Simulation summary

| Crystal | Symmetry | System | Functional | Result |
|---|---|---|---|---|
| Zr$_2$PtSi$_2$ | Immm | - | r²SCAN | cell parameter a 3.797 angstrom; b 5.390 angstrom; lattice parameter c 8.268 angstrom; ρ$_{calc}$ 8.512 g/cm3; average nearest-neighbor distance 2.551 angstrom; minimum atomic pair distance r$_{min}$ 2.360 angstrom |
| Sr2Ni9Ga | Cmmm | Sn substituting for Ga, 1 in 4 | GGA-PBEsol | mean density of states in a window of roughly ±0.4 eV centred on E$_F$ 1.319 states/eV per atom; spin polarization near E$_F$ -21.68 %; total magnetization of the cell 6.647 μB; largest atomic spin magnetic moment 0.366 μB |